When Au on the Si site in silicon carbodiimide nitride (Aea2) is calculated with DFT (r2SCAN) (remark: the spin is unsure), the unpaired electrons (charge +2) is 1, the unpaired electrons (charge +1) is 0.0, the unpaired electrons (charge 0) is 1, the unpaired electrons (charge -2) is 1 and the unpaired electrons (charge -3) is 0.0.
When gas-phase ligand exchange between WHCl4 and SiH4 to form WH2Cl3 and SiH3Cl is calculated with ωB97X-D3(BJ) (ωB97X-V for some structures), the activation entropy at 298 K and 1 bar (from separated reactants, doublet path) is -157.4 J/(mol K) and the zero-point contribution to the activation enthalpy (from separated reactants, doublet path) is 7.2 kJ/mol.
We ran DFT (PBEsol) on Zn diffusion along the coincidence interface of Cu(111) with β-Si3N4(0001) (matched at 9:1 surface cells, rotated by 0°, Si3N4 strained by -0.3% and -0.3%) (remark: the same calculation in r2SCAN missed its lab check; an idealized interface) and found that its activation energy including any defect formation (along [-101]) is 1.79 eV and its activation energy including any defect formation (along [1-21]) is 1.79 eV.
We ran r2SCAN+rVV10//rev-vdW-DF2 on the reaction AlCpI* → AlI* + (Cp)* on Al-terminated D023-ZrAl3(110) (remark: this method puts whole depositions too far uphill) and found that its reaction energy (each species adsorbed separately) is 0.19 eV.
We ran PBEsol ΔSCF on r2SCAN+rVV10 geometries on a C atom (in C6H15O6Si; bonded to 3 H and C; one of 3 alike) of the adsorbed product of the step O-Si(OEt)3* + O3 → O-Si(OEt)2(OCHMe-OOOH)* (earlier: Si(OEt)4 binds at O-H and loses OEt as EtOH) on α-cristobalite SiO2(101) with 4.9 single silanols per nm² (coverage 0.61 per nm²) (remark: its lab check passed, but had no case like this; the product may have lower forms) and found that its core-level C 1s binding energy (from the vacuum level of the adsorbate-free surface, calibrated to one measured line) is 290.72 eV.
When the band of the in-plane vibration of H bonded to three Mo (mixed with the up-and-down vibration of H bonded to three Mo; the higher in wavenumber of 2 such; 2 modes per cell) at the reacting site after the step H2 → H* + H* (H2 dissociates at a bond to H) on Mo(110)-(2×1)-O with O in threefold hollows at half-monolayer coverage (1.1 nm² supercell) is calculated with rev-vdW-DF2 (remark: such values missed their lab check in r2SCAN+rVV10; the product may have lower forms), the harmonic wavenumber (intensity-weighted mean) is 835 cm-1.
We ran r2SCAN ΔSCF on HSE06 geometries on an As atom (bonded to 1 H at 1.52 Å, 1 Ga at 2.45 Å and 2 In at 2.60 to 2.61 Å; bonded to the added H; 9.4 Å into the In0.5Ga0.5As from the other interface) at As on Ga's site with added H (charge +1; 8.8 Å into the In0.5Ga0.5As from the interface) in a stack of As-terminated In0.5Ga0.5As(001)/Al2O3 heterostructure (remark: atoms' shifts narrowly missed their lab check; one small model of the interface; the alloy is an ordered stand-in) and found that its core-level As 3d binding-energy shift (relative to the mean line inside the In0.5Ga0.5As without the defect) is 0.08 eV.
When layered hexagonal GaN co-doped with 12.5 cat% Zn and 12.5 cat% Sn, held flat (zero stress, one Ga36Zn6Sn6N48 special quasirandom structure (SQS)) is calculated with r2SCAN+rVV10, the effective coordination number of N is 3.5 and the mean bond length of N is 1.963 Å.
When a freestanding 1.09-nm-diameter nanowire oriented along the [100] direction of diplatinum silicide (I4/mmm) (Pt16Si8 per period, 24 atoms in total) is calculated with DFT (r2SCAN), the density of states at the Fermi level is 0.523 states/(eV atom).
We ran TASK on r2SCAN geometries on AlN (P63mc) with Sn on 1.39% of the Al sites (6.7×10²⁰ cm⁻³) (periodic array of neutral dopants, at the undoped r2SCAN lattice, no spin-orbit coupling) (remark: not checked against measurements) and found that its mean energy of the minority-spin Sn p level in the conduction band (above the valence band edge) is 6.58 eV, its bottom of the minority-spin Sn p level in the conduction band (above the valence band edge) is 6.42 eV, its top of the minority-spin Sn p level in the conduction band (above the valence band edge) is 6.65 eV, its filling of the minority-spin Sn p level in the conduction band is 0.0 % and its share on Sn of the minority-spin Sn p level in the conduction band is 30 %.
We ran DFT (r2SCAN) on CuAl2 (θ phase) (211) twin boundary with Pd on Al sites (Al substitutional site, 0.6 Å off the boundary plane, 1 solute/0.74 nm²) (remark: not checked against measurements) and found that its segregation energy from a substitutional site in bulk CuAl2 (negative if bound) is -0.69 eV.
We ran hybrid DFT (HSE06) on As on Se's site in zinc-blende ZnSe (F-43m) (net spin 1 μB at charge 0 and 0 μB at charge -1) (remark: the carrier changes its orbital on the way; from an extrapolated curve; such barriers missed their lab check, and real ones can be far lower) and found that its classical capture barrier from the configuration-coordinate curves (hole capture at charge -1) is 0.08 eV.
We ran optB88-vdW on rev-vdW-DF2 geometries on an ordered monolayer of the alkyne C8H6 (R-C≡CH → RCC* + ½ H2, R = phenyl) on clean rhodium (111) surface (remark: not checked against measurements; a small difference, which magnifies errors) and found that its reaction energy per added molecule (on going from 3.22 to 4.02 per nm², negative if favourable) is -2.7 eV and its reaction energy per added molecule (on going from 4.02 to 4.60 per nm², negative if favourable) is -0.9 eV.
When Os on the Sn site in rutile tin dioxide (N↑ − N↓ equivalent to 0 μB at q = +2 and 1 μB at q = +1, higher-lying local minimum at q = +1) is calculated with DFT (r2SCAN), the mass-weighted displacement ΔQ between the charge states (+2/+1) is 1.40 amu^½ Å and the largest displacement of an atom between the charge states (+2/+1) is 0.07 Å.
When an O atom (bonded to 3 Ga; 2.80 Å from the defect) at an O vacancy with one H 2.9 Å away (charge -1; as H on metal; the missing O was bonded to 1 In and 2 Ga; the metals nearest to the vacant site are Ga at 1.4 Å, Ga at 1.6 Å, In at 2.2 Å, Ga at 2.8 Å and Ga at 3.5 Å) in amorphous In-Ga-Zn oxide (In:Ga:Zn = 2:3:1) is calculated with LAK on r2SCAN geometries (remark: such values missed their lab check; a learned potential made the glass; metals trap two of the electrons, and in HSE06 such forms are almost never as stable as charge +1), the quadrupole coupling C_Q of ¹⁷O is 5.06 MHz.
We ran DD-PBE0 on HSE06 geometries on Ti on the Ga site in cubic gallium phosphide (charge 0, spin 1/2, about D2 symmetry, nucleus: P with 4 Ga at 2.36 Å, 5.95 Å from the atom with the most spin, mean of 4 alike) and found that its net spin on the atom (in its Voronoi cell) is 0.001 electrons.
We ran harmonic transition-state theory on RPBE//rev-vdW-DF2 on the reaction Si3H8* → SiH3SiHSiH3* + H* on Si-terminated tetragonal MoSi2(112) precovered with 5.6 I per nm² (1.24 nm² cell) (remark: the barrier may be far too high, as the path may not begin at the reactant's lowest pose; the surface itself rearranges; the layer rearranges into a higher form than its reference, and a lower one may exist; the search may have missed a lower arrangement of the layer) and found that its log10 of the reaction probability per collision from the gas (300 °C, if the layer doesn't block it) is -28.3.
We ran HSE06 on r2SCAN+rVV10 geometries on o-ZrO2 (Pca2₁, polar) (film orientation (101), biaxial strain +1%, switching mode uniform, path with polar and spacer layers exchanged) (remark: not checked against measurements; may be too low, as this method's own top may lie elsewhere; another path to the same state is lower) and found that its switching barrier is 54.9 meV per formula unit.
We ran LC-ωPBE-D3(BJ)/SMD//B3LYP-D4 on OH⁻-induced splitting of MoO2(OH)-OMoO2OH (MoO3 model cluster) at its Mo–O bond under aqueous conditions (1 M etchant, +4 explicit H2O, hydrolytic cleavage) (remark: this method missed its lab check; the metal has fewer neighbors than in many solids, so may react far more easily than its film; the metal may hold too few waters; ωB97M-V's barriers on metals are below measured ones; forms with a further bridge, which can be much lower, were left out) and found that its Gibbs energy barrier at 25 °C (largest rise from the reactants or any minimum reached first) is 43.0 kJ/mol and its log10 of the Eyring rate per bond in s⁻¹ (25 °C, 1 mol/L of etchant) is 5.3.
When gas-phase ligand exchange between ReCl5 and AlH(CH3)2 to form ReHCl4 and Al(CH3)2Cl is calculated with PW6B95-D3(BJ)//ωB97X-D3(BJ) (remark: not checked against measurements; strong spin-orbit coupling is left out), the reaction enthalpy at 298 K is -107.3 kJ/mol.
When the complex formed by Zn on the Ga site and N on the O site in β-gallium oxide (C2/m) (0 charge state, on the oxygen site coordinated by 3 Ga at 1.84 to 1.94 Å and the gallium site coordinated by 4 O at 1.84 to 1.87 Å) is calculated with DFT (r2SCAN) (remark: such values missed their lab check), the initial-state O 1s binding-energy shift from the perfect crystal (one atom 2.1 Å from the defect's centre) is 2.63 eV, the initial-state O 1s binding-energy shift from the perfect crystal (one atom 2.3 Å from the defect's centre) is -0.46 eV, the initial-state O 1s binding-energy shift from the perfect crystal (one atom 2.4 Å from the defect's centre) is -0.78 eV, the initial-state O 1s binding-energy shift from the perfect crystal (one atom 2.6 Å from the defect's centre) is -0.55 eV, the initial-state O 1s binding-energy shift from the perfect crystal (one atom 2.9 Å from the defect's centre) is -0.07 eV and the initial-state O 1s binding-energy shift from the perfect crystal (one atom 3.1 Å from the defect's centre) is -0.02 eV.
When an N vacancy with added O near the interface of SiO2 on Si3N4 (model 2) (0.0 Å into the amorphous Si3N4 from interface 1) is calculated with DFT (r2SCAN) (remark: one site in one model; the same calculation in HSE06 missed its lab check), the transition level above valence band of amorphous Si3N4 (+1/0) is 1.20 eV and the transition level above valence band of amorphous Si3N4 (0/-1) is 2.28 eV.
When SiH4 adsorbed on Si-terminated CoSi2(111) precovered with 2.7 (Cp) per nm² (1.49 nm² cell) is calculated with optB88-vdW//rev-vdW-DF2 (remark: the same calculation in rev-vdW-DF2 missed its lab check on clean surfaces; the search may have missed a lower arrangement of the layer; the clean surface's cell may differ in width), the change in adsorption energy from the clean surface (positive if weaker) is -0.06 eV.
We ran DD-r2SCAN on Ca on La's site in rhombohedral LaAlO3 (R-3c) (in its lowest form at each charge) (remark: not checked against measurements) and found that its transition level above valence band (+1/0) is 0.53 eV.
We ran PBE0-D3(BJ)/SMD//B3LYP-D4 on the aqueous cleavage of the B-F bond of [BF3-F]⁻ by water (helped by HF) (3 further explicit waters, etchant at 1 mol/L, direct path with no adduct) (remark: this method missed its lab check) and found that its Gibbs energy of the reactant complex relative to the separated reactants (25 °C) is 26.5 kJ/mol, its Gibbs energy of the transition state relative to the separated reactants (B-O forms, B-F breaks and 3 H transfers, 25 °C) is 146.6 kJ/mol and its Gibbs energy of the product complex relative to the separated reactants (25 °C) is 42.5 kJ/mol.
When aqueous [CeF4(OH)(H2O)2]⁻ (pentagonal bipyramidal, singlet) is calculated with B3LYP-D4/C-PCM with no outer waters, the shortest bond length from Ce to F is 2.166 Å, the longest bond length from Ce to F is 2.192 Å, the bond length from Ce to hydroxide is 2.184 Å, the shortest bond length from Ce to water is 2.624 Å and the longest bond length from Ce to water is 2.638 Å.
When C on O's site next to C on O's site in alpha-Al2O3 (R-3c) (charge +1, spin 1/2, about C1 symmetry, nucleus: Al with 5 O at 1.86 to 1.98 Å and 1 C at 2.04 Å, 2.04 Å from the atom with the most spin) is calculated with r2SCAN on HSE06 geometries (remark: the isotropic part lacks core polarization), the isotropic ²⁷Al hyperfine coupling a is 67.2 MHz and the axial ²⁷Al hyperfine coupling b (A∥ = a + 2b) is 5.29 MHz.
We ran rev-vdW-DF2 on solid-phase Mn(C9H9S)(CO)3 (crystalline molecular solid, P21/m symmetry, primitive-cell Z = 2) (remark: this method missed its lab check on differences between like compounds; this functional's sublimation energies depend on the pseudopotentials) and found that its static sublimation energy (no vibrations) is 110.7 kJ/mol, its sublimation enthalpy at 298 K is 105.4 kJ/mol, its energy to separate the crystal into unrelaxed molecules is 111.6 kJ/mol and its energy change of a free molecule on relaxing from its shape in the crystal is -1.0 kJ/mol.
When VAl3 (I4/mmm) (D022 structure, in tension along [001], other stresses relaxed) is calculated with DFT (r2SCAN) (remark: run without spin, though a magnetic state lies lower at the highest stress; past the first instability in r2SCAN), the transverse strain (perpendicular to the load and to [100], at 32.5% tensile strain) is -1.8 %.
We ran PBEsol on HSE06 geometries on Ga on As's site (charge -1; spin moment 1 μB; 4.9 Å into the Al0.25Ga0.75As from the interface; nearest its centre are Ga at 0.0 Å, Ga at 2.4 Å and Al at 2.4 Å) in a stack of pseudomorphic Al0.25Ga0.75As layer on a GaAs(001) substrate (remark: atoms' shifts narrowly missed their lab check; one small model of the interface; the alloy is an ordered stand-in; not converged with the cell's size) and found that its initial-state Ga 2p binding-energy shift caused by the defect (one atom 2.4 Å from the defect's centre) is -0.73 eV, its initial-state Al 2p binding-energy shift caused by the defect (one atom 2.4 Å from the defect's centre) is -0.86 eV, its initial-state Ga 2p binding-energy shift caused by the defect (mean over 2 atoms 2.5 Å from the defect's centre) is -0.48 eV, its initial-state As 3d binding-energy shift caused by the defect (one atom 3.9 Å from the defect's centre) is -0.11 eV, its initial-state As 3d binding-energy shift caused by the defect (mean over 5 atoms 4.0 Å from the defect's centre, the lower in value of 2 sorts there) is -0.26 eV and its initial-state As 3d binding-energy shift caused by the defect (one atom 4.0 Å from the defect's centre, the higher in value of 2 sorts there) is -0.11 eV.
We ran r2SCAN + harmonic transition-state theory on interstitial He (He_i) diffusion in Ti2AlC (P6_3/mmc) (direction of maximum diffusivity, which lies in the (001) plane) (remark: not checked against measurements) and found that its log10 of the diffusivity in m²/s (100 °C) is -12.8, its log10 of the diffusivity in m²/s (400 °C) is -10.0, its log10 of the diffusivity in m²/s (800 °C) is -8.8, its activation energy of diffusion (Arrhenius slope at 400 °C) is 0.46 eV and its log10 of the diffusion prefactor D0 in m²/s (400 °C) is -6.6.
When an As interstitial in InAlP2 (P-4m2) (chemical potentials referenced to the elemental phases) is calculated with rev-vdW-DF2 with HSE06 band edges (remark: a lower state may be missing; not checked against measurements), the formation energy with Fermi level in mid gap is 3.12 eV and the most stable charge with Fermi level in mid gap is 0.00 e.